Calculated properties

At the rev-vdW-DF2//r2SCAN+rVV10 level, the reaction Al(PMe3)* + 3 F* → Al vacancy + AlF3(PMe3)(g) at a top Al atom (originally bonded to 5 F) on α-AlF3(11-20) (in-plane supercell area: 1.39 nm2) (remark: not checked against measurements) shows a desorption energy of the etch product of 3.58 eV.
At the rev-vdW-DF2//r2SCAN+rVV10 level, the reaction Ir(hfac)2* + Hhfac(g) → Ir(hfac)3* + 0.5 H2(g) at the added Ir atom (originally bonded to 3 Ir) on Ir(111) with an adatom (1.59 nm² cell) (remark: not checked against measurements) shows a reaction energy of the ligand's uptake of -0.36 eV.